DFT results

* cubic SiGe in F-43m, primary Ge recoil, primary knock-on atom with 4 bonds to silicon, 0 K simulation cell of 144 atoms, launched roughly 3° off [100] and 52° from head-on toward a bonded neighbor, launch line passing 1.8 Å from the silicon atom 4.2 Å ahead: r2SCAN molecular dynamics maximum PKA displacement at a recoil energy of 6.91 eV 1.65 Å, maximum PKA displacement at a recoil energy of 8.29 eV 2.08 Å, maximum PKA displacement at a recoil energy of 9.95 eV 2.78 Å, maximum PKA displacement at a recoil energy of 11.9 eV 3.29 Å, maximum PKA displacement at a recoil energy of 14.3 eV 3.65 Å, maximum PKA displacement at a recoil energy of 15.7 eV 3.94 Å